Computed values

compound & space group & functional & remark & result \\
\hline
homogeneous gas reaction in which MoOCl3 and BH3 swap ligands to yield MoH(O)Cl2 and BH2Cl & - & PBE0-D3(BJ)//ωB97X-D3(BJ) & not checked against measurements & enthalpy of reaction at 298 K -12.6 kJ/mol \\
cubic Al2Pd & Fm-3m & rev-vdW-DF2 & - & nearest-neighbour Al-Al distance 2.962 angstrom; minimum Al-Pd distance 2.565 angstrom \\
gas-phase addition of HCl to MoOCl4 to form Mo(OH)Cl5 & - & PW6B95-D3(BJ)//ωB97X-D3(BJ) & not checked against measurements & activation enthalpy ΔH‡ at 298 K for the singlet pathway from isolated reactants 102.0 kJ/mol \\
reaction Nb(CH3O)5(g) + 2 SiH3N(CH3)2(g) → NbSi2(s) + 2 CH3NCH2(g) + 5 CO(g) + 23/2 H2(g) & - & RPBE//rev-vdW-DF2 & this method missed its lab check, putting depositions too far uphill & electronic energy of reaction 10.60 eV; free energy change of the reaction at 200 °C, 1 bar of each gas -1.14 eV; free energy change of the reaction at 300 °C, 1 bar of each gas -3.10 eV; free energy change of the reaction at 400 °C, 1 bar of each gas -5.08 eV \\